Simulation summary

| formula | space group | system | theory | calculated direct band gap [eV] |
|---|---|---|---|---|
| (0 1 0) BeTe2Zn surface | Pna21, #33 | slab thickness = 8.2 Å | HSE12 | 3.571 |